{"compound": "Si3N4 on the polar faces of GaN", "system": "Si atom (bonded to 3 N at 1.77 to 1.85 Å; 0.0 Å from the defect's centre; 5.2 Å into the amorphous Si3N4 from the interface at the N face (000-1) of GaN) at a Si dangling bond (backed by three N) (charge -1; 5.2 Å into the amorphous Si3N4 from the interface at the N face (000-1) of GaN) in a stack", "method": "HSE06 hybrid DFT", "remark": "one small model of the interface", "q_IAO(Si) in the ground state [e]": 0.68}